compound, system, theory, remark, result
Ru(0001) at a terrace loading of 1.0 Cl/nm², "etch step *RuOCl + *Cl → RuOCl2(g) (the Ru is an adatom, and takes Cl from the terrace), surface unit cell of 1.01 nm²", RPBE//r2SCAN+rVV10, not checked against measurements; its electronic state is in doubt, surface reaction energy before product desorption 0.69 eV
the reaction HI* + O* → OH* + I* on Mo(111), -, rev-vdW-DF2, not checked against measurements, reaction energy for separately adsorbed reactants and products -1.81 eV